Calculated properties

crystal & space group & system & theory & remark & result \\
\hline
melt-quenched amorphous InGaZnO4 (quench rate 3 K/ps) & - & In atom (bonded to 5 O; 3.79 Å from the defect) at an O vacancy holding one H (charge +1; as H on metal; the missing O was bonded to 2 Ga and 1 Zn; nearest metals Ga at 1.7 Å, Zn at 1.8 Å, Ga at 2.1 Å, Zn at 3.6 Å and In at 3.6 Å) & r2SCAN & not checked against measurements; a learned potential made the glass; includes a lasting rearrangement of the glass; without the cell's charged background, about 0.2 eV higher per unit of positive charge; with the core hole its sign may differ & initial-state In 1s core-level binding energy shift relative to the In average in the defect-free film -0.08 eV; initial-state contribution to the In 1s binding energy shift, referenced to the same atom with no defect present 0.04 eV \\
first transition state of the Si-N bond-breaking wet-etch reaction between aqueous HF and Si(NHSiH3)2(OH)-NHSiH3 (SiN_x cluster model) & - & 3 further explicit waters, etchant at 1 mol/L, associative path; at this point: Si-F forms & B3LYP-D4/C-PCM & - & r(Si–N_leaving) 1.727 Å; magnitude of the unstable-mode frequency 92 cm^-1; d(Si–F) of the forming bond 2.333 Å; bond angle between the attacking and departing groups 173 deg \\
dissociation of adsorbed Si2H6 into 2 adsorbed SiH3 on Mo(110) with 2.9 preadsorbed (CH3)3CN per nm² & - & in-plane cell area 1.75 nm² & harmonic transition-state theory on r²SCAN+rVV10//rev-vdW-DF2 & the same calculation in rev-vdW-DF2 missed its lab check on clean surfaces' barriers; an adsorbed state may be short-lived; the path may rise further; only an estimate, as no saddle converged & log10 of the reverse reaction rate per site in s⁻¹ at unit coverages and 300 °C -27.6 \\
an isolated pair of neutral Mn and Cd atoms & - & lowest electronic state found, relative to the separate atoms & scalar-relativistic CCSD(T) & not checked against measurements & pair potential V(r) at r = 0.7 Å 584.1 eV; pair potential V(r) at r = 0.8 Å 348.0 eV; pair potential V(r) at r = 0.9 Å 218.7 eV; pair potential V(r) at r = 1 Å 142.8 eV; pair potential V(r) at r = 1.1 Å 96.02 eV; pair potential V(r) at r = 1.3 Å 44.68 eV \\
Ga-Zn-O in the amorphous phase (Ga:Zn at. ratio 1:5) & - & O atom (bonded to 4 Zn; 3.88 Å from the defect) at interstitial H (charge -1; as a hydroxyl; nearest metals Zn at 2.4 Å, Zn at 2.4 Å, Zn at 2.4 Å, Ga at 2.9 Å and Zn at 2.9 Å) & HSE06 on r²SCAN geometries & such values missed their lab check; a learned potential made the glass; metals trap two of the electrons, and in HSE06 such forms are almost never as stable as charge +1 & ¹⁷O quadrupole coupling C_Q (eQV_zz/h) 1.68 MHz \\
Al-terminated θ-CuAl2(110) / C54 TiSi2(001) junction & - & listed from the bottom up, strained by up to 1.4%, each crystal's close-packed rows turned from the last one's by 1°, with a the shortest axis and c the longest & PBEsol & the same calculation in r2SCAN missed its lab check; an idealized interface; a lower structure may exist & work of adhesion (W_adh) between the lower CuAl2 slab and the upper TiSi2 slab 2.75 J m⁻² \\
clean α-Al2O3(0001) & - & N atom (bonded to H, N and C; donating an H bond to O) of intact adsorbed benzotriazole, coverage 0.73 × 10¹⁴ cm⁻² & PBEsol ΔSCF on r²SCAN+rVV10 geometries & its lab check passed, but had no case like this & N 1s BE (vs. E_vac of the adsorbate-free surface, one-point calibration to experiment) 405.90 eV \\
freestanding HfO2 membrane with (100) faces and 6 cation layers, derived from the antipolar orthorhombic Pbca polymorph & - & indexed with a = 10.0 Å, b = 5.2 Å, c = 5.0 Å, coverage of 2 HF per 26 Å² on each surface & r²SCAN+rVV10 & not checked against measurements & bond length averaged over surface fluorine atoms attached to 1 cation 1.93 Å; avg. Bader charge of surface F (1-fold cation-coordinated) -0.71 e; mean d(M–O_4c) at the surface 2.16 Å; mean Bader charge of 4-coordinate oxygen at the surface -1.33 e; mean surface M–(μ_2-OH) distance 2.14 Å; average Bader charge on surface OH groups coordinated to 2 metal atoms -0.65 e \\
substitutional Zn impurity at a lattice site 4.0 Å beneath the (110) surface of Rh & - & - & RPBE on rescaled rev-vdW-DF2 geometries & the same calculation in rev-vdW-DF2 missed its lab check on pure metals; run without spin, though it may be magnetic & Zn_Rh defect formation energy with chemical potentials from solid Zn and solid Rh -0.54 eV; ΔE_seg (this site minus the equivalent site at 5.2 Å depth) -0.03 eV \\
cleavage of the Hf-O bond in HfF3-OSi(OH)3 (a model cluster for Hf silicate) by aqueous HCl & - & etchant conc. 1 M, its parts pre-associated, 3 added explicit waters, alternate to the lowest path located, metal takes up the entering group first & ωB97M-V/C-PCM//B3LYP-D4 & this method missed its lab check; the metal has fewer neighbors than in many solids, so may react far more easily than its film; the metal may hold too few waters; ωB97M-V's barriers on metals are below measured ones; forms with a further bridge, which can be much lower, were left out & ΔG‡ at 25 °C (maximum rise in G from the reactants or any prior minimum) 46.4 kJ mol⁻¹ \\
rutile SnO2 & P42/mnm & Sb on Sn's site, charge +1, no free-carrier scattering, 1e20 defects/cm³, averaged over directions & PBEsol (partly with r²SCAN force constants) + T-matrix and Boltzmann transport & the same calculation in r2SCAN missed its lab check on dopants that give free carriers; the defect's scattering is probably a little low & lattice thermal conductivity κ_L at room temperature including only the force-constant perturbation of the defect 36.7 W/m-K \\
hafnon (HfSiO4) & - & F_{O} defect & DD-RSH-CAM & - & distance between F and its nearest neighbor Si in the +1 charge state 1.66 Å; off-center distance of the F dopant, charge state +1 0.16 Å; distance between F and its nearest neighbor Hf in the -1 charge state 2.05 Å; off-center distance of the F dopant, charge state -1 0.16 Å \\
H/Si(100)-(2×1) at 1 ML coverage (one H on each dimerized Si) & - & band of the symmetric B-Cl stretch of Cl bonded to B (mixed with the motion of the slab's own bonds; Si-B stretch of B bonded to two Cl and Si; one mode per cell) at the reacting site after the step Si-H* + BCl3 → Si-BCl2* + HCl, in-plane cell area of 1.2 nm² & rev-vdW-DF2 & not checked against measurements; the product may have lower forms; less sure, as it couples to atoms that were held & infrared band strength per cell for out-of-plane polarisation 2.9 km/mol \\
V_Ge near the interface of Si0.75Ge0.25 grown pseudomorphically on Si(001) & - & d = 0.7 Å from interface 1 into Si0.75Ge0.25, NN: 4 Si & HSE06 & one site in one model; the defect moves or rebonds away from this site; this method missed its lab check & ε_vert(-1→-2) − E_VBM(Si0.75Ge0.25) 0.96 eV; ε_vert(-2→-1) − E_VBM(Si0.75Ge0.25) 0.47 eV; offset ΔQ of the potential energy minima in the configuration coordinate diagram, -1/-2 7.4 amu^½ Å \\
reaction ZnH(SiH3)(g) → Zn(SiH3)(g) + H(g) & - & - & ωB97M-V//ωB97X-D3(BJ) & not checked against measurements & bond dissociation energy (BDE) at 0 K 3.26 eV \\
RuO(C2H5)F3/Ru(0001) adsorption system & - & - & rev-vdW-DF2 & - & C-H bond length of the adsorbed species 1.22 Å; length of the C–C bond in the adsorbed state 1.52 Å; maximum Ru–F bond distance in the adsorbate 2.35 Å; Ru-O bond length of the adsorbed species 2.09 Å \\
gaseous Cu(nacnac)(NH3) & - & name: ammine(N,N'-dimethyl-2,4-pentanediiminato)copper & binary-encounter-Bethe (BEB) theory on Hartree-Fock orbitals with an ωB97M-V threshold & not checked against measurements; Hartree-Fock's electronic state may differ from DFT's & total ionization cross section at an incident electron energy of 8 eV 0.726 Å²; total ionization cross section at an incident electron energy of 10 eV 1.53 Å²; total ionization cross section at an incident electron energy of 12 eV 2.50 Å²; total ionization cross section at an incident electron energy of 15 eV 4.53 Å²; total ionization cross section at an incident electron energy of 20 eV 9.65 Å²; total ionization cross section at an incident electron energy of 30 eV 17.8 Å² \\
gas-phase dissociative ionization e⁻ + PtHMe3 → PtHMe2 + CH3⁺ + 2 e⁻ & - & - & ωB97M-V//ωB97X-D3(BJ) & not checked against measurements & thermodynamic energy threshold E_thr at 0 K 11.52 eV \\
amorphous SiO2 with 4.1 OH per 100 Å² of surface & - & Mo(CO)6 adsorbed on a full inhibitor layer of butanoic acid (bound by nPrCOOH + OH* → C4H7O2* + H2O; 3.4 per nm²), less one molecule per cell,, A = 1.45 nm² per cell & ωB97M-V//r²SCAN+rVV10 & not checked against measurements; one patch of a glass that a learned potential made; the slab has a lower form & adsorption energy of the intact molecule, negative when bound -0.73 eV \\
polar Pca2₁ phase of HfO2 with 3.12 cat.% In and 3.12 cat.% Nb & - & zero stress, one Hf30InNbO64 special quasirandom structure (SQS) & r2SCAN & not checked against measurements & calculated VBM–CBM gap (counting any defect levels) 3.5 eV \\
wurtzite GaN with Y on 16.7% of the cation sites & - & stress-free, one quasi-random Ga40Y8N48 cell & r²SCAN+rVV10 & not checked against measurements & thickness-mode electromechanical coupling coefficient kt² 5.5 % \\
glassy In2O3 & - & O atom (bonded to 3 In at 2.05 to 2.16 Å), non-defective cell, melt-quench realization 3 & LAK on r²SCAN geometries & such values missed their lab check; a learned potential made the glass & ¹⁷O quadrupole coupling C_Q (eQV_zz/h) 5.21 MHz \\
capture of a free electron by vapor-phase ScCl3(NH3) with dissociation to ScCl3⁻ + NH3 & - & - & PBE0-D3(BJ)//ωB97X-D3(BJ) & not checked against measurements & thermodynamic energy threshold E_thr at 0 K -0.30 eV \\
a-Si3N4 with an areal density of 4.3 per nm² for NH2 and 4.3 per nm² for NH & - & methoxytrimethylsilane adsorbed, A = 1.16 nm², P = 10 Pa & transition-state theory on ωB97M-V//r²SCAN+rVV10 & not checked against measurements; one patch of a glass that a learned potential made; the slab has a lower form & log10 θ_mol,eq (fractional, non-reactive) at 250 °C -6.4 \\